Calculated properties

With MACE-MPA-0 (machine-learned potential), we obtain for 4H-SiC [P63mc] (-1% biaxial strain in the (11-20) plane) a strain energy of 3.500 meV/atom and a ⟨σ∥⟩ (tension positive) of -5.387 GPa.
Calculations on a sheet of tungsten(IV) selenide (+6% in-plane uniaxial strain perpendicular to the shortest lattice vector, other dimensions fixed) with GFN1-xTB (tight binding) yield a strain energy of 42.45 meV/atom and a σ2D (uniaxial, tensile positive) of 6.508 N/m.
Calculations on HfZrO4 [P-4m2] (-3% biaxial strain in the (100) plane) with WC yield a strain energy of 20.95 meV/atom and a ⟨σ∥⟩ (tension positive) of -10.66 GPa.
With non-SCC DFTB (tight binding), we obtain for C [Fd-3m] (+0.75% biaxial strain in the (111) plane) a strain energy of 2.653 meV/atom and a ⟨σ∥⟩ (tension positive) of 9.786 GPa.
With rigid-ion Morse (force field), we obtain for ordered Mg0.5Zn0.5O [P3m1, No. 156] (under biaxial strain of +0.8% in the (0001) plane) a strain energy of 0.661 meV/atom and a ⟨σ∥⟩ (tension positive) of 1.092 GPa.
Calculations on AlGaYN3 [Imm2, No. 44] (under biaxial strain of +2.4% in the (001) plane) with PET-OMat-S (machine-learned potential) yield a strain energy of 15.67 meV/atom and a ⟨σ∥⟩ (tension positive) of 8.984 GPa.
Calculations on Ge3Si3N8 [Pm] (-1.5% biaxial strain in the (100) plane) with GGA-PBE yield a strain energy of 6.345 meV/atom and a ⟨σ∥⟩ (tension positive) of -5.819 GPa.
Calculations on germanium disulphide [Ibam, No. 72] (+2.4% biaxial (001) strain at constant perpendicular cell length) with PET-OMat-S+D3(BJ) (machine-learned potential) (remark: doubtful: it relaxed to a cell whose proportions differ from the given one's by over 8%) yield a strain energy of 2.265 meV/atom and a ⟨σ∥⟩ (tension positive) of 0.562 GPa.
Calculations on Al2GaIn3N6 [P3m1, No. 156] (+0.8% [11-20] uniaxial strain) with PET-OMat-S (machine-learned potential) yield a strain energy of 0.566 meV/atom and an applied uniaxial stress (σ > 0 for tension) of 1.623 GPa.
With rev-vdW-DF2, we obtain for Pb4SnSSe4 [I4mm, No. 107] (+1% [100] uniaxial strain) a strain energy of 0.413 meV/atom and an applied uniaxial stress (σ > 0 for tension) of 0.481 GPa.
Calculations on SnAl2Ga2O8 [C2/m, No. 12] (uniaxial ε_[001] = +3%, ε⊥ = 0) with PET-OMAD-S (machine-learned potential) yield a strain energy of 9.004 meV/atom and an applied uniaxial stress (σ > 0 for tension) of 8.644 GPa.
Calculations on KZn2BO3Cl2 [R32] (+0.8% biaxial strain in the (0001) plane) with PET-OMat-S (machine-learned potential) yield a strain energy of 0.829 meV/atom and a ⟨σ∥⟩ (tension positive) of 0.776 GPa.
Calculations on monostrontium ruthenate [I4/mcm, No. 140] (+0.75% [100] uniaxial strain) with PET-OMat-S (machine-learned potential) yield a strain energy of 0.381 meV/atom and an applied uniaxial stress (σ > 0 for tension) of 1.238 GPa.
With GGA-PBEsol, we obtain for ScTlS2 [P63/mmc, No. 194] (+2% biaxial (0001) strain at constant perpendicular cell length) a strain energy of 6.917 meV/atom and a ⟨σ∥⟩ (tension positive) of 2.400 GPa.
Calculations on MoWGeSi3 [Amm2, No. 38] (uniaxial ε_[100] = +3%, ε⊥ = 0) with MACE-MPA-0 (machine-learned potential) yield a strain energy of 19.33 meV/atom and an applied uniaxial stress (σ > 0 for tension) of 14.20 GPa.
With PET-OMAD-S (machine-learned potential), we obtain for ordered Cd0.5Zn0.5O [P3m1, No. 156] (under biaxial strain of +2.4% in the (0001) plane) a strain energy of 7.215 meV/atom and a ⟨σ∥⟩ (tension positive) of 3.211 GPa.
Calculations on ZnCo3Si5 [P3m1, No. 156] (under biaxial strain of +3.6% in the (0001) plane) with GFN1-xTB (tight binding) yield a strain energy of 23.31 meV/atom and a ⟨σ∥⟩ (tension positive) of 6.676 GPa.
With r2SCAN+D3(BJ), we obtain for Zr2Hf3S3Se7 [P3m1, No. 156] (under biaxial strain of +0.75% in the (0001) plane) a strain energy of 1.271 meV/atom and a ⟨σ∥⟩ (tension positive) of 1.104 GPa.
With PET-OMat-S (machine-learned potential), we obtain for Sn2CuAg5 [Pmm2, No. 25] (under biaxial strain of -2% in the (010) plane) a strain energy of 3.210 meV/atom and a ⟨σ∥⟩ (tension positive) of -1.421 GPa.
Calculations on Al7Ni [I4/mmm, No. 139] (under biaxial strain of +3.6% in the (001) plane) with r²SCAN (remark: doubtful) yield a strain energy of 27.68 meV/atom.
Calculations on WO3 [P4/nmm] (-3% biaxial strain in the (001) plane, other dimensions held) with LDA yield a strain energy of 47.26 meV/atom and a ⟨σ∥⟩ (tension positive) of -18.06 GPa.
With GFN1-xTB (tight binding), we obtain for ordered AlAs0.875Sb0.125 [Pm, No. 6] (-2.4% [010] uniaxial strain) a strain energy of 3.114 meV/atom and an applied uniaxial stress (σ > 0 for tension) of -1.985 GPa.
With MACE-MPA-0 (machine-learned potential), we obtain for CoMoZrSi2 [I-4m2, No. 119] (under biaxial strain of +0.5% in the (001) plane) a strain energy of 0.439 meV/atom and a ⟨σ∥⟩ (tension positive) of 0.915 GPa.
Calculations on MoTi2Hf3N6 [Pm, No. 6] (under biaxial strain of -2.4% in the (010) plane) with r²SCAN (remark: doubtful) yield a strain energy of 22.18 meV/atom.
With PET-OMat-S (machine-learned potential), we obtain for CsCl-type LiHg [Pm-3m] (+1.5% uniaxial strain along [110], other dimensions held) a strain energy of 0.803 meV/atom and an applied uniaxial stress (σ > 0 for tension) of 0.909 GPa.
With MACE-MPA-0 (machine-learned potential), we obtain for Co4Cu3Al7 [P3m1] (-1.6% uniaxial strain along [11-20]) a strain energy of 1.351 meV/atom and an applied uniaxial stress (σ > 0 for tension) of -2.155 GPa.
With PET-OMat-S (machine-learned potential), we obtain for GaNi2As [Pmc21, No. 26] (shear strain of +3% between the [010] and [001] directions) a strain energy of 3.414 meV/atom and a shear stress of 2.656 GPa.
Calculations on VY2PO8 [I-4m2, No. 119] (under biaxial strain of -1% in the (001) plane) with GGA-PBEsol yield a strain energy of 2.253 meV/atom and a ⟨σ∥⟩ (tension positive) of -2.593 GPa.
With CHGNet 0.3.0+D3(BJ) (machine-learned potential), we obtain for W3MoS8 [Pmm2] (-3.6% biaxial strain in the (010) plane, other dimensions held) a strain energy of 37.29 meV/atom and a ⟨σ∥⟩ (tension positive) of -9.424 GPa.
Calculations on Mg14CuMnO16 [P4/mmm] (-1.6% biaxial strain in the (001) plane) with MACE-MPA-0 (machine-learned potential) yield a strain energy of 4.283 meV/atom and a ⟨σ∥⟩ (tension positive) of -4.575 GPa.
With r²SCAN, we obtain for Hf2TiGeO8 [P2] (-0.75% uniaxial strain along [001]) a strain energy of 0.323 meV/atom and an applied uniaxial stress (σ > 0 for tension) of -0.940 GPa.
With SevenNet-l3i5 (machine-learned potential), we obtain for nickelous oxide [P42/mmc, No. 131] (+2% [100] uniaxial strain) a strain energy of 1.877 meV/atom and an applied uniaxial stress (σ > 0 for tension) of 2.727 GPa.